We ran HSEsol on LiFeBr2I2 (C2) (+0.75% biaxial strain in the (001) plane) and found that its direction-averaged hole mass mh (harmonic mean) is 3.256 m₀ and its highest spin magnetic moment among all atomic sites is 3.952 Bohr magnetons.
When KLiCd3O4 (Cm) is calculated with PBEsol+D3, the direction-averaged hole mass mh (harmonic mean) is 0.742 m₀.
We ran r2SCAN+rVV10 on trigonal SnPtS4 (P3m1, no. 156) (-3% biaxial strain in the (0001) plane, other dimensions held) and found that its direction-averaged hole mass mh (harmonic mean) is 1.291 m₀, its strain energy is 27.41 meV atom⁻¹ and its average in-plane normal stress (+ tensile, − compressive) is -7.236 GPa.
We ran r2SCAN on tetragonal Ba5Hf4O13 (I4/mmm, no. 139) (+2% uniaxial strain along [001]) and found that its direction-averaged hole mass mh (harmonic mean) is 1.601 m₀, its strain energy is 3.974 meV atom⁻¹ and its longitudinal stress in uniaxial tension (+) or compression (−) is 4.250 GPa.
We ran r2SCAN+D3(BJ) on triclinic C12H10Cl2HgN2O4 (P-1, no. 2) (at 0.5 GPa) (remark: doubtful) and found that its direction-averaged hole mass mh (harmonic mean) is 1.869 m₀.
We ran r2SCAN on rhombohedral ordered In0.5Al0.5Sb (R3m, no. 160) and found that its direction-averaged hole mass mh (harmonic mean) is 0.121 m₀.
When tetragonal Ca5Bi2OSe (P4/mmm, no. 123) is calculated with r2SCAN, the direction-averaged hole mass mh (harmonic mean) is 0.216 m₀, the arithmetic mean of the Voigt and Reuss shear moduli is 33.41 GPa, the isotropic Young's modulus in the Voigt–Reuss–Hill (VRH) scheme is 81.74 GPa, the stiffness matrix element C11 is 99.06 GPa and the stiffness matrix element C12 is 22.98 GPa.
When cubic RhBiTe (P213, no. 198) (at 3 GPa) is calculated with r2SCAN (remark: doubtful: the gap is so narrow that the bands may be inverted), the direction-averaged hole mass mh (harmonic mean) is 0.242 m₀.